Simulation summary

formula; space group; theory; volume [A^3/atom]
Pt2BiSbAs2; P21; DFT-PBEsol; 21